transport of a substitutional Ta atom with an accompanying vacancy on the Ni sublattice along the Σ3 (112)[1-10] symmetric tilt grain boundary of CsCl-prototype NiAl / RPBE (remark: not checked against measurements) / energy change on moving the defect from bulk NiAl to the boundary (negative if energetically favourable): -0.84 eV